{"compound": "gaseous AlMe3(py)", "system": "name: trimethyl(pyridine)aluminium", "method": "CCSD(T)//ωB97X-D3(BJ)", "remark": "not checked against measurements", "ionization energy without geometry relaxation [eV]": 8.73, "adiabatic ionization energy (AIE) [eV]": 7.63, "E(neutral) − E(anion) with both at the neutral equilibrium geometry [eV]": 0.29, "adiabatic electron affinity (EA_a) [eV]": 0.79, "VDE (anion) [eV]": 0.99}
{"compound": "gaseous Sc(NHMe)3", "system": "name: tris(methylamido)scandium", "method": "CCSD(T)//ωB97X-D3(BJ)", "remark": "not checked against measurements", "ionization energy without geometry relaxation [eV]": 8.22, "adiabatic ionization energy (AIE) [eV]": 7.67}
{"compound": "gaseous MgCpPh", "system": "name: (cyclopentadienyl)(phenyl)magnesium", "method": "B2GP-PLYP-D3(BJ)//ωB97X-D3(BJ)", "remark": "not checked against measurements", "ionization energy without geometry relaxation [eV]": 8.60, "adiabatic ionization energy (AIE) [eV]": 7.81, "adiabatic electron affinity (EA_a) [eV]": 0.08, "VDE (anion) [eV]": 0.67}
{"compound": "gaseous CrO2(OEt)2", "system": "name: diethoxodioxochromium", "method": "ωB97M-V//ωB97X-D3(BJ)", "remark": "not checked against measurements; the double hybrid and the other functionals disagree", "ionization energy without geometry relaxation [eV]": 10.36, "E(neutral) − E(anion) with both at the neutral equilibrium geometry [eV]": 2.03, "adiabatic electron affinity (EA_a) [eV]": 2.83, "VDE (anion) [eV]": 3.66}
{"compound": "gaseous SbH(iPr)2", "system": "name: hydridodiisopropylantimony", "method": "B2GP-PLYP-D3(BJ)//ωB97X-D3(BJ)", "remark": "not checked against measurements", "ionization energy without geometry relaxation [eV]": 8.20, "adiabatic ionization energy (AIE) [eV]": 7.72}
{"compound": "gaseous Ti(CH2Ph)Cl3", "system": "name: (benzyl)trichlorotitanium", "method": "B2GP-PLYP-D3(BJ)//ωB97X-D3(BJ)", "remark": "not checked against measurements", "ionization energy without geometry relaxation [eV]": 8.56, "adiabatic ionization energy (AIE) [eV]": 8.17, "E(neutral) − E(anion) with both at the neutral equilibrium geometry [eV]": 1.70, "adiabatic electron affinity (EA_a) [eV]": 2.21, "VDE (anion) [eV]": 2.54}
{"compound": "gaseous TePh2", "system": "name: diphenyltellurium", "method": "B2GP-PLYP-D3(BJ)//ωB97X-D3(BJ)", "remark": "not checked against measurements", "ionization energy without geometry relaxation [eV]": 7.37, "adiabatic ionization energy (AIE) [eV]": 7.29}
{"compound": "gaseous Te(NHMe)(NEtMe)", "system": "name: (ethylmethylamido)(methylamido)tellurium", "method": "ωB97M-V//ωB97X-D3(BJ)", "remark": "not checked against measurements", "ionization energy without geometry relaxation [eV]": 7.93, "adiabatic electron affinity (EA_a) [eV]": 0.30, "VDE (anion) [eV]": 1.73}
{"compound": "gaseous WCl5(NHtBu)", "system": "name: (tert-butylamido)pentachlorotungsten", "method": "PBE0-D3(BJ)//ωB97X-D3(BJ)", "remark": "not checked against measurements", "ionization energy without geometry relaxation [eV]": 9.49, "E(neutral) − E(anion) with both at the neutral equilibrium geometry [eV]": 3.41, "adiabatic electron affinity (EA_a) [eV]": 3.64, "VDE (anion) [eV]": 3.81}
{"compound": "gaseous Hf(NMe2)3(SMe)", "system": "name: tris(dimethylamido)(methanethiolato)hafnium", "method": "ωB97M-V//ωB97X-D3(BJ)", "remark": "not checked against measurements", "ionization energy without geometry relaxation [eV]": 7.89, "adiabatic ionization energy (AIE) [eV]": 7.25}
{"compound": "gaseous SbH2(NiPr2)", "system": "name: (diisopropylamido)dihydridoantimony", "method": "ωB97M-V//ωB97X-D3(BJ)", "remark": "not checked against measurements", "ionization energy without geometry relaxation [eV]": 7.72}
{"compound": "gaseous BCl2(NiPr2)", "system": "name: dichloro(diisopropylamino)borane", "method": "ωB97M-V//ωB97X-D3(BJ)", "ionization energy without geometry relaxation [eV]": 9.18}
{"compound": "gaseous S(NHMe)(NEtMe)", "system": "name: (ethylmethylamido)(methylamido)sulfur", "method": "CCSD(T)//ωB97X-D3(BJ)", "remark": "not checked against measurements", "ionization energy without geometry relaxation [eV]": 8.43, "adiabatic ionization energy (AIE) [eV]": 7.30}
{"compound": "gaseous BCl2(hfac)", "system": "name: dichloro(hexafluoroacetylacetonato)borane", "method": "r2SCAN-D4//ωB97X-D3(BJ)", "remark": "not checked against measurements", "ionization energy without geometry relaxation [eV]": 10.24, "adiabatic ionization energy (AIE) [eV]": 9.85, "E(neutral) − E(anion) with both at the neutral equilibrium geometry [eV]": 2.44, "adiabatic electron affinity (EA_a) [eV]": 3.08, "VDE (anion) [eV]": 3.46}
{"compound": "gaseous Co(EtCp)(OH)", "system": "name: (ethylcyclopentadienyl)(hydroxo)cobalt", "method": "PBE0-D3(BJ)//ωB97X-D3(BJ)", "remark": "not checked against measurements", "ionization energy without geometry relaxation [eV]": 7.89, "E(neutral) − E(anion) with both at the neutral equilibrium geometry [eV]": 0.67, "adiabatic electron affinity (EA_a) [eV]": 0.89, "VDE (anion) [eV]": 0.97}
{"compound": "gaseous FeOBr", "system": "name: bromooxoiron", "method": "B2GP-PLYP-D3(BJ)//ωB97X-D3(BJ)", "remark": "not checked against measurements; this method's vertical and adiabatic electronic energies are in an impossible order, so at least one is poor", "ionization energy without geometry relaxation [eV]": 10.63}
{"compound": "gaseous LaCl3(CO)", "system": "name: carbonyltrichlorolanthanum", "method": "PBE0-D3(BJ)//ωB97X-D3(BJ)", "remark": "not checked against measurements", "ionization energy without geometry relaxation [eV]": 10.49, "adiabatic ionization energy (AIE) [eV]": 9.82, "E(neutral) − E(anion) with both at the neutral equilibrium geometry [eV]": 0.92, "adiabatic electron affinity (EA_a) [eV]": 1.95, "VDE (anion) [eV]": 2.72}
{"compound": "gaseous NiCl2", "system": "name: nickel dichloride", "method": "CCSD(T)//ωB97X-D3(BJ)", "remark": "not checked against measurements; this method's vertical and adiabatic electronic energies are in an impossible order, so at least one is poor", "ionization energy without geometry relaxation [eV]": 11.46}
{"compound": "gaseous SiCl3(hfac)", "system": "name: trichloro(hexafluoroacetylacetonato)silane", "method": "r2SCAN-D4//ωB97X-D3(BJ)", "remark": "not checked against measurements", "ionization energy without geometry relaxation [eV]": 10.10, "adiabatic ionization energy (AIE) [eV]": 9.75, "E(neutral) − E(anion) with both at the neutral equilibrium geometry [eV]": 1.53, "adiabatic electron affinity (EA_a) [eV]": 3.01, "VDE (anion) [eV]": 3.66}
{"compound": "gaseous VEt4", "system": "name: tetraethylvanadium", "method": "PBE0-D3(BJ)//ωB97X-D3(BJ)", "remark": "not checked against measurements", "ionization energy without geometry relaxation [eV]": 6.78, "AIE (cation rearranges) [eV]": 5.49, "E(neutral) − E(anion) with both at the neutral equilibrium geometry [eV]": 0.89, "adiabatic electron affinity (EA_a) [eV]": 1.38, "VDE (anion) [eV]": 1.72}
{"compound": "gaseous Te(NEt2)(OH)", "system": "name: (diethylamido)(hydroxo)tellurium", "method": "r2SCAN-D4//ωB97X-D3(BJ)", "remark": "not checked against measurements", "ionization energy without geometry relaxation [eV]": 7.80, "adiabatic electron affinity (EA_a) [eV]": 0.84, "VDE (anion) [eV]": 2.00}
{"compound": "gaseous AlH2(OSiH3)", "system": "name: dihydrido(siloxo)aluminium", "method": "r2SCAN-D4//ωB97X-D3(BJ)", "remark": "not checked against measurements; this method's vertical and adiabatic electronic energies are in an impossible order, so at least one is poor", "ionization energy without geometry relaxation [eV]": 9.95, "adiabatic ionization energy (AIE) [eV]": 9.99}
{"compound": "gaseous Sn(vinyl)3", "system": "name: trivinyltin", "method": "CCSD(T)//ωB97X-D3(BJ)", "remark": "not checked against measurements", "ionization energy without geometry relaxation [eV]": 7.18, "adiabatic ionization energy (AIE) [eV]": 6.24, "E(neutral) − E(anion) with both at the neutral equilibrium geometry [eV]": 1.33, "adiabatic electron affinity (EA_a) [eV]": 2.02, "VDE (anion) [eV]": 2.57}
{"compound": "gaseous BMe2(tBu)", "system": "name: (tert-butyl)dimethylborane", "method": "ωB97M-V//ωB97X-D3(BJ)", "ionization energy without geometry relaxation [eV]": 9.72, "adiabatic ionization energy (AIE) [eV]": 8.70}